{"formula": "polar orthorhombic hafnium oxide", "sg": "#29", "case": "defect pair of interstitial H and a substitutional La impurity at the Hf site, charge -1, spin 1/2, about C1 symmetry, nucleus: Hf with 7 O at 2.02 to 2.26 Å, 4.28 Å from the atom with the most spin", "xc": "HSE06 hybrid DFT", "remark": "this charge is never the stable one; the electron may be partly the host's own", "N↑ − N↓ in the atom's Voronoi cell [electrons]": 0.006, "l = 1 component of the spin population in the atom's PAW sphere [electrons]": 0.001, "integrated d spin density inside the atomic PAW sphere [electrons]": 0.006}
{"formula": "4H-SiC", "sg": "P63mc", "case": "Mg on Si's site next to Si on C's site, 4H polytype, charge -1, spin 1/2, on the quasi-cubic site of C and the quasi-cubic site of Si, about C3v symmetry, nucleus: Si with 4 C at 1.90 to 1.91 Å, 3.26 Å from the atom with the most spin", "xc": "PBEsol on HSE06 geometries", "N↑ − N↓ in the atom's Voronoi cell [electrons]": 0.006}